Computed values

Crystal & System & Method & Remark & Result \\
\hline
OCH$_3$-functionalized α-cristobalite SiO$_2$(101) (4.9 groups/nm²) & surface C atom (bonded to 3 H and O; level with the surface's top heavy atom; one of 8 alike) & HSE06 ΔSCF on r²SCAN+rVV10 geometries & its lab check passed, but had no case like this & core-level C 1s binding energy (from the vacuum level, calibrated to one measured line) 291.14 eV \\
Ru(0001)-(2×2) with 0.25 ML of O in hcp sites & C atom (bonded to 3 H and N; C-N 1.45 Å; one of 3 alike) of intact adsorbed Al(NMe2)3, adsorbed at a surface density of 0.99 × 10¹⁴ per cm² & RPBE ΔSCF on r²SCAN+rVV10 geometries & its lab check passed, but had no case like this & core-level C 1s binding energy (from the Fermi level, calibrated to one measured line) 285.33 eV \\
Mo(110), with half a layer of O in threefold hollows (2×1) & C atom (in C5MoO5; bonded to O and Mo; one of 3 alike) of reacted Mo(CO)6 (split into C5MoO5 (on Mo and O) and CO (on Mo)), coverage 0.89 per nm² & r²SCAN ΔSCF on r²SCAN+rVV10 geometries & its lab check passed, but had no case like this; other products may be lower & core-level C 1s binding energy (from the Fermi level, calibrated to one measured line) 285.98 eV \\